compound	system	method	remark	Bader charge on core-ionised C, counting the hole's positive charge [e]	change in adsorbate Bader electron population from the ground state to the core-hole state (overestimates electron transfer)
bare Cu(111)	C atom (bonded to 3 H and O; one of 3 alike) of intact adsorbed PO(OMe)3, coverage 1.14 per nm²	r2SCAN on r2SCAN+rVV10 geometries	the hole is probably overscreened in this small cell	-0.67	0.51